Calculated properties

## hexagonal BN (boron nitride) (P6̄m2, hexagonal), two-dimensional crystal, thickness of 3 layers
rev-vdW-DF2 results
electron affinity: 1.57 eV
experiment: BN (cubic, F-43m): electron affinity -0.3 eV

## NaHS, (100) film, about 11 Å thick (on the ordered crystal's own axes)
LDA results
electron affinity: 2.41 eV

## trigonal GdLaO₃ (112̄0) (P3m1, trigonal), 5.7 Å slab
PBEsol results
electron affinity: 1.43 eV

## rhombohedral GaInSeTe (R3m, rhombohedral), two-dimensional crystal, 1 monolayer
HSE06@PBE results
remark: doubtful
electron affinity: 3.39 eV

## GaS (R-3m), sheet, 2 layers
PBE+D3(BJ) results
electron affinity: 3.96 eV

## CdZn2S3 (I-4m2), (100) surface, 7.9 Å film
HSE06@PBE results
electron affinity: 3.76 eV

## rhombohedral CdSe₅Zn₄ (112̄0) (R3m, rhombohedral), 8.1 Å slab
PBEsol results
electron affinity: 3.98 eV

## beta-diantimony trioxide (001), 8.1 Å slab
PBE results
electron affinity: 3.32 eV

## monoclinic MgSiO₃ (magnesium metasilicate) (C2/m, monoclinic), (100) surface, 5.2 Å slab
LDA results
electron affinity: 3.85 eV

## MgSn2Ge3O6, sheet
PBEsol results
remark: doubtful
electron affinity: 2.78 eV

## Ga4Al2Sb3As3 (Cm), (010) surface, 12.5 Å film
PBE results
electron affinity: 3.93 eV

## wurtzite magnesium telluride (112̄0) (P6₃mc, hexagonal), 9.2 Å slab
PBE results
electron affinity: 3.24 eV

## AgGaSeTe (Cc), (010) surface, 12.9 Å film
HSE06@PBE results
electron affinity: 3.95 eV

## 2H-aluminum monophosphide (101̄0), 10.0 Å slab
r2SCAN results
electron affinity: 3.75 eV

## trigonal Sc₂O₃ (scandium(III) oxide) (P3̄m1, trigonal), (0001) surface, 22.2 Å slab
LDA results
electron affinity: 3.77 eV

## trigonal AsGaInSb (112̄0) (P3m1, trigonal), 4.2 Å slab
LDA results
electron affinity: 4.07 eV